{"formula": "gas-phase reaction SiH3OC(CF3)(CHC(CF3)(O)) → SiHOC(CF3)(CHC(CF3)(O)) + H2", "xc": "transition-state theory on r²SCAN-D4//ωB97M-V with Lindemann falloff", "remark": "the same calculation in ωB97M-V missed its lab check on main-group rates", "log₁₀ of the unimolecular rate constant k_uni (s⁻¹) at 300 °C in 100 Pa of N2": -8.5}
{"formula": "the gas-phase reaction ZrCp2Me2 + HF → ZrCp2MeF + CH4", "xc": "transition-state theory on CCSD(T)//PBE0-D3(BJ)", "remark": "not checked against measurements; the reactants first form a complex; the barrier from the reactants' complex may be much higher", "log10 of the pseudo-first-order rate constant in s⁻¹ at 100 Pa of co-reactant and 200 °C": 2.4, "log10 of the pseudo-first-order rate constant in s⁻¹ at 100 Pa of co-reactant and 300 °C": 2.4, "log10 of the pseudo-first-order rate constant in s⁻¹ at 100 Pa of co-reactant and 400 °C": 2.4}
{"formula": "an isolated pair of neutral Br and Ir atoms", "case": "lowest electronic state found, head-on collision, by centre-of-mass energy", "xc": "scalar-relativistic PBE0", "remark": "not checked against measurements", "minimum internuclear distance at a collision energy of 300 eV [angstrom]": 0.930, "minimum internuclear distance at a collision energy of 1000 eV [angstrom]": 0.688, "minimum internuclear distance at a collision energy of 3000 eV [angstrom]": 0.508}
{"formula": "free-standing (011) slab of monoclinic (P21/c) HfO2 with 12 cation layers", "case": "clean surface", "xc": "r²SCAN on r²SCAN+rVV10 geometries", "remark": "not checked against measurements", "γ_surf (mean of both faces) [J/m2]": 1.8, "total energy relative to the bulk m-phase (P21/c) [meV per cation]": 339.5, "magnitude of the vacuum potential step across the slab [eV]": 0.00}
{"formula": "Si vacancy near the SiO2/4H-SiC interface, with SiO2 on both polar faces", "case": "4H-SiC(0001) Si face against SiO2, interface 1, 3.2 Å into the 4H-SiC, 4 C nearest neighbours", "xc": "HISS", "remark": "one site in one model; the defect moves or rebonds away from this site; the same calculation in HSE06 missed its lab check", "Hubbard U of the defect level, U_eff, with q = +1 as the middle charge state [eV]": 1.41, "Hubbard U of the defect level, U_eff, with q = 0 as the middle charge state [eV]": -1.44, "Hubbard U of the defect level, U_eff, with q = -1 as the middle charge state [eV]": 1.33}
{"formula": "reaction Ru(EtCp)* + H* → Ru* + EtCpH* on Ru(10-15)", "case": "EtCpH: 1-ethylcyclopentadiene", "xc": "harmonic transition-state theory on r²SCAN+rVV10//rev-vdW-DF2", "remark": "the same calculation in rev-vdW-DF2 missed its lab check on barriers; the saddle is only one stage's, and another may be higher; DFT didn't follow the whole path", "common logarithm of the rate constant of the forward reaction in s⁻¹ per site, at 200 °C and unit coverages": -7.4, "common logarithm of the rate constant of the forward reaction in s⁻¹ per site, at 300 °C and unit coverages": -3.7, "common logarithm of the rate constant of the forward reaction in s⁻¹ per site, at 400 °C and unit coverages": -1.1, "log10 of the reverse rate constant in s⁻¹ at 300 °C, per site at unit coverages": 5.2}
{"formula": "gas-phase ligand exchange between RhCl(CO)2 and SiH2I2 to form RhI(CO)2 and SiH2ClI", "xc": "ωB97X-D3(BJ)", "activation entropy ΔS‡ at 298 K and 1 bar for the singlet pathway from isolated reactants [J/(mol K)]": -194.2, "zero-point vibrational energy contribution to the enthalpy of activation from separated reactants along the singlet path [kJ mol⁻¹]": 4.4}
{"formula": "α-cristobalite SiO2(101) with 4.9 Si-H per nm²", "case": "band of the bend of SiH bonded to three O (mixed with the motion of the slab's own bonds; 16 modes per cell), 1.6 nm² cell", "xc": "rev-vdW-DF2", "remark": "such values missed their lab check in r2SCAN+rVV10", "intensity-weighted harmonic frequency ΣI_iω_i/ΣI_i [cm^-1]": 820}
{"formula": "cubic diamond (C)", "case": "diffusion of carbon-site germanium via carbon vacancies, path: the lowest for long-range travel, charge -2", "xc": "DFT-PBEsol", "activation energy for migration [eV]": 7.89}
{"formula": "bare molybdenum(110)", "case": "full inhibitor layer of acetic acid (bound by AcOH → C2H3O* + O* + ½ H2), 1.54 nm² supercell, coverage of 3.9 molecules/nm²", "xc": "r²SCAN+rVV10", "remark": "this method missed its lab check on layers' densities and losses; the first product reacted further", "reaction energy per molecule, averaged over the layer [eV]": -3.52, "reaction energy for re-adsorption of the most weakly bound molecule [eV]": -3.00}
{"formula": "Mn at the Rh Σ3 (112)[1-10] symmetric tilt GB (fcc)", "case": "most stable solute configuration, Γ = 1/0.71 atoms/nm²", "xc": "DFT-r2SCAN", "nearest Rh neighbor distance of the Mn solute [angstrom]": 2.65, "Bader partial charge of the Mn impurity atom [e]": 0.90, "Hirshfeld magnetic moment of the manganese solute [μ_B]": 3.65, "V_Voronoi of the Mn solute [Å3]": 13.7}
{"formula": "vacant O site with nitrogen introduced, located close to where amorphous Al2O3 meets the (001) face of bixbyite In2O3", "case": "0.0 Å past interface 1 into the bixbyite In2O3", "xc": "TASK", "remark": "one site in one model; the same calculation in HSE06 missed its lab check", "(0/-1) charge-transition level measured from the valence-band top of bixbyite In2O3 [eV]": 1.14}
{"formula": "OH-terminated amorphous Ta2O5 (4.7 OH nm⁻²)", "case": "bis(ethylcyclopentadienyl)ruthenium adsorbed on a full inhibitor layer of acetylacetone (enol) (bound by Hacac + OH* → C5H7O2* + H2O; 3.1 per nm²), supercell area 1.27 nm², p_gas = 10 Pa", "xc": "transition-state theory on rev-vdW-DF2//r²SCAN+rVV10", "remark": "not checked against measurements; crowded by its periodic images; one patch of a glass that a learned potential made; the slab has a lower form; with estimated vibrations", "log₁₀ of the equilibrium fractional surface coverage of the undissociated molecule at 250 °C, reactions excluded": -7.5}
{"formula": "clean Si(001)-2×1", "case": "reaction PCl3(g) → PCl2* + Cl* (dissociative adsorption; the two halves go to opposite ends of two neighbouring dimers) at whichever two nearby dimer atoms give the lowest path (bare Si and bare Si), 2.36 nm² cell", "xc": "r²SCAN+rVV10", "d(P–Si) at the TS (bond formed) [angstrom]": 2.45, "d(Cl–Si) at the TS (bond formed) [angstrom]": 3.63, "transition-state interatomic distance of the P–Cl bond broken in the reaction [angstrom]": 2.15, "lower bound on the TS imaginary frequency [cm^-1]": 61}
{"formula": "gaseous IrCl(PF3)", "case": "name: chloro(trifluorophosphine)iridium", "xc": "PBE0-D3(BJ)//ωB97X-D3(BJ)", "remark": "not checked against measurements; not a one-electron transition, so may not be a spectrum's first strong band", "VIE [eV]": 9.66}
{"formula": "aqueous oxidation of the Si-Si bond of SiH2(OH)-SiH2CH3 (a cluster model of carbon-doped silicon) by peracetic acid", "case": "3 extra explicit H2O, [etchant] = 1 M, multistep oxidation pathway", "xc": "ωB97M-V/C-PCM//B3LYP-D4", "remark": "this method missed its lab check", "relative Gibbs energy of the pre-reactive complex (25 °C, separated reactants as zero) [kJ mol⁻¹]": 23.1, "Gibbs free energy at 25 °C of adduct intermediate Int1 referenced to the infinitely separated reactants [kJ mol⁻¹]": 86.1, "Gibbs energy ΔG of the 2nd intermediate (addition complex) relative to the infinitely separated reactants at 25 °C [kJ mol⁻¹]": 35.9, "Gibbs energy of the third transition state relative to the separated reactants (2 Si-O bonds form, Si-Si breaks and O-O breaks, 25 °C) [kJ/mol]": 80.5, "ΔG_PC relative to isolated reactants (T = 25 °C) [kJ mol⁻¹]": -533.3}
{"formula": "Si vacancy defect near the (110) Si/SiO2 interface", "case": "6.7 Å from interface 1 into the Si, bonded to 4 Si atoms", "xc": "DFT-HSE06", "remark": "one site in one model; this method missed its lab check", "Hubbard U of the defect level, U_eff, with q = 0 as the middle charge state [eV]": 0.48}
{"formula": "α-GeTe", "case": "zirconium-on-germanium substitution", "xc": "r²SCAN+rVV10", "nearest-neighbour distance d_NN of Zr (neighbour: Te), charge +2 [angstrom]": 2.93, "zirconium displacement from the lattice site in the +2 charge state [angstrom]": 0.43, "nearest-neighbour distance d_NN of Zr (neighbour: Te), charge +1 [angstrom]": 2.79, "zirconium displacement from the lattice site in the +1 charge state [angstrom]": 2.70, "nearest-neighbour distance d_NN of Zr (neighbour: Ge), charge 0 [angstrom]": 2.78, "zirconium displacement from the lattice site in the 0 charge state [angstrom]": 2.76}
{"formula": "4H-SiC", "case": "pair made of a vacant silicon site and a chlorine-on-carbon substitution, 4H polytype, charge 0, spin 1/2, on the hexagonal site of C and the quasi-cubic site of Si, about C1 symmetry, nucleus: Cl with 3 Si at 2.26 to 2.28 Å, part of the defect, 3.02 Å from the atom with the most spin", "xc": "r²SCAN on HSE06 geometries", "remark": "the isotropic part lacks core polarization; in a test radical the isotropic part was over 25% off the all-electron value", "isotropic part of the ³⁵Cl hyperfine interaction [MHz]": -3.44, "A_aniso(³⁵Cl) (A∥ = A_iso + 2A_aniso) [MHz]": 0.73}
{"formula": "trimethyl(pyrrolidino)silane adsorbed on TiN(111), with a full layer of NH in the places of the next N", "case": "molecular adsorption, coverage 1.08 nm⁻²", "xc": "r²SCAN+rVV10", "remark": "not checked against measurements; an idealized termination", "ΔE_ads (negative means binding) [eV]": -0.77}
{"formula": "the gas-phase abstraction SiH3N(CH3)2 + Cl → SiH2N(CH3)2 + HCl", "xc": "PW6B95-D3(BJ) on a saddle from the learned potential OrbMol-v2", "remark": "not checked against measurements; DFT didn't confirm this saddle", "relative electronic energy of the doublet TS (separated reactants = 0) [kJ mol⁻¹]": -12.3}
{"formula": "gas-phase dissociative ionization e⁻ + WEtF5 → WF5⁺ + C2H5 + 2 e⁻", "xc": "PBE0-D3(BJ)//ωB97X-D3(BJ)", "remark": "not checked against measurements", "thermodynamic threshold (T = 0 K) [eV]": 10.91}
{"formula": "amorphous In-Zn oxide (In:Zn = 1:2)", "case": "Zn atom (bonded to 4 O; 3.96 Å from the defect) at interstitial H (charge +1; as a hydroxyl; nearest metals Zn at 2.4 Å, Zn at 2.6 Å, Zn at 2.6 Å, In at 2.7 Å and Zn at 2.8 Å)", "xc": "LAK on r²SCAN geometries", "remark": "such values missed their lab check; a learned potential made the glass; the sign means little, as η is near 1", "⁶⁷Zn quadrupole coupling constant (C_Q) [MHz]": 21.9}
{"formula": "gas-phase dissociation WF6(PMe3) → WF5(PMe3) + F", "xc": "r²SCAN-D4//ωB97X-D3(BJ)", "remark": "not checked against measurements", "0 K bond dissociation energy [eV]": 4.36}
{"formula": "clean (110) surface of tungsten", "case": "surface W atom (bonded to 10 W, and to C of the adsorbate; level with the adsorbate-free surface's top heavy atom) beside reacted SiMe3(NHSiMe3) (split into C5H16NSi2 (on W) and CH3 (on W)), coverage = 0.88/nm2", "xc": "PBEsol ΔSCF on r²SCAN+rVV10 geometries", "remark": "its lab check passed, but had no case like this; other products may be lower", "W 4f7/2 binding energy (referenced to the Fermi level, calibrated to one measured line) [eV]": 31.18, "W 4f7/2 binding energy shift relative to the substrate peak [eV]": -0.21}
{"formula": "non-crystalline In–Ga–Zn oxide with [In]:[Ga]:[Zn] = 1:3:2", "case": "Ga atom (neighbours O at 1.81, 1.86 and 1.87 Å; H at 1.69 Å; nearest metal Ga at 2.84 Å; 1.69 Å from the defect) at an O vacancy holding one H (charge 0; as H on metal; the missing O was bonded to 2 Ga and 1 Zn; nearest metals Ga at 1.7 Å, Ga at 1.8 Å, Zn at 2.0 Å, Ga at 3.5 Å and Zn at 3.6 Å)", "xc": "LAK on r²SCAN geometries", "remark": "a learned potential made the glass; this form is never the stable one in HSE06", "N_s↑ − N_s↓ in the atom's PAW sphere [electrons]": -0.006, "p component of the local spin magnetization in the PAW sphere [electrons]": 0.002, "on-site d spin population (PAW sphere) [electrons]": 0.017}
{"formula": "Si36N22C28H54 model of a-SiCN:H at 39 at% H", "case": "reaction Si-H + H2 → Si-H + H2 of one molecule with one Si-H bond, at a 1.48 Å scissile bond chosen as representative, where the attacked silicon has 1 H, 1 N and 2 C ligands and the leaving hydrogen binds 1 Si", "xc": "PBE0-D3(BJ) on r²SCAN+rVV10 geometries", "remark": "the glass is a bond-switching model", "computed band gap at Γ of the host cell before the molecule is added [eV]": 5.46, "computed Γ–Γ gap of the periodic cell at the reactant-complex geometry [eV]": 5.49, "computed supercell bandgap at the Γ point in the transition state [eV]": 5.29, "computed zone-center band gap of the reacted supercell [eV]": 5.47}
{"formula": "SiCl3I* → SiCl3* + I* on the Si-terminated tetragonal WSi2(112) surface", "xc": "RPBE//rev-vdW-DF2", "remark": "the reactant is unbound in this method, so this means little", "barrier height from the adsorbed reactant to the transition state [eV]": 0.56}
{"formula": "gaseous BBr2", "case": "name: boron dibromide", "xc": "binary-encounter-Bethe (BEB) theory on Hartree-Fock orbitals with an ωB97M-V threshold", "remark": "not checked against measurements", "total cross section for ionization by electron impact at 10 eV [Å²]": 0.207, "total cross section for ionization by electron impact at 12 eV [Å²]": 0.517, "total cross section for ionization by electron impact at 15 eV [Å²]": 1.88, "total cross section for ionization by electron impact at 20 eV [Å²]": 4.37, "total cross section for ionization by electron impact at 30 eV [Å²]": 7.35, "total cross section for ionization by electron impact at 50 eV [Å²]": 9.40}
{"formula": "one Ti atom on a suspended 1H-MoS2 monolayer having a single upper-face S vacancy, with 6% biaxial tensile strain", "case": "at the energy maximum along the penetration reaction coordinate", "xc": "r²SCAN+rVV10", "deformation energy, E_def, of the 2D sheet [eV]": 1.55}
{"formula": "the reaction CH3CHO* → CH2CHO* + H* on Cu(111)", "xc": "rev-vdW-DF2", "remark": "this method missed its lab check", "barrier height from the adsorbed reactant to the transition state [eV]": 0.98, "TS energy vs. gas-phase reactant [eV]": 0.62}
{"formula": "hydroxylated monoclinic ZrO2(-111), with 4.5 bridging OH per nm²", "case": "C atom (in C9H24N3Zr; bonded to 3 H and C; one of 3 alike) of the adsorbed product of the step O-H* + Zr(NEtMe)4 → O-Zr(NEtMe)3* + HNEtMe, coverage 0.75 per nm²", "xc": "r²SCAN+rVV10", "remark": "the product may have lower forms", "C-H bond distance [angstrom]": 1.09, "length of the C–C bond [angstrom]": 1.52, "vertical distance above the highest heavy atom of the adsorbate-free surface [angstrom]": 2.1}